Formula & Symmetry & System & Functional & Remark & Result \\
\hline
SnNa4S4 & P-42_1c & conduction electrons & HSE06 + spin-orbit coupling & - & thermoelectric power (TEP) at 300 K with doping of 1e+18 per cubic centimetre -351 uV/K; thermoelectric power (TEP) at 300 K with doping of 1e+19 per cubic centimetre -167 uV/K; thermoelectric power (TEP) at 300 K with doping of 1e+20 per cubic centimetre -48 uV/K \\
TiS2 & R-3m & conduction electrons & r2SCAN + spin-orbit coupling & The undoped crystal's own electrons and holes change the coefficient by 10 μV/K or more up to 10¹⁹ per cm³ at 300 K, up to 10²⁰ at 600 K and up to 10²⁰ at 900 K, and the second set's often at heavier doping and lower temperature too. Those values, of which some even have their sign reversed, hang on the gap, and on giving electrons and holes the same relaxation time. r2SCAN usually makes a gap too narrow. HSE06 gives these bands a gap of 0.61 eV & thermoelectric power (TEP) at 300 K with doping of 1e+18 per cubic centimetre 40 uV/K; thermoelectric power (TEP) at 300 K with doping of 1e+19 per cubic centimetre -320 uV/K; thermoelectric power (TEP) at 300 K with doping of 1e+20 per cubic centimetre -211 uV/K; thermoelectric power (TEP) at 300 K with doping of 1e+21 per cubic centimetre -75 uV/K \\
CdIn4Sb4Se & R3m & holes & r2SCAN + spin-orbit coupling & The undoped crystal's own electrons and holes change the coefficient by 10 μV/K or more up to 10¹⁸ per cm³ at 300 K, up to 10¹⁹ at 600 K and up to 10²⁰ at 900 K, and the second set's often at heavier doping and lower temperature too. Those values, of which some even have their sign reversed, hang on the gap, and on giving electrons and holes the same relaxation time. r2SCAN can close a real gap. HSE06 gives these bands a gap of 0.09 eV & thermoelectric power (TEP) at 300 K with doping of 1e+18 per cubic centimetre 55 uV/K; thermoelectric power (TEP) at 300 K with doping of 1e+19 per cubic centimetre 93 uV/K; thermoelectric power (TEP) at 300 K with doping of 1e+20 per cubic centimetre 41 uV/K \\
BiYO3 & C2/m & conduction electrons & r2SCAN + spin-orbit coupling & - & thermoelectric power (TEP) at 300 K with doping of 1e+18 per cubic centimetre -546 uV/K; thermoelectric power (TEP) at 300 K with doping of 1e+19 per cubic centimetre -349 uV/K; thermoelectric power (TEP) at 300 K with doping of 1e+20 per cubic centimetre -165 uV/K; thermoelectric power (TEP) at 300 K with doping of 1e+21 per cubic centimetre -48 uV/K \\